Simulation summary

Crystal  Symmetry  Functional  Electronic contribution to the dielectric constant  Index of refraction (n)  Birefringence  sub-bandgap reflectance  α_el [Å³ per formula unit]
MgIn2N2  R-3m, rhombohedral  HSE06  8.29  2.88  0.215  0.235  12.3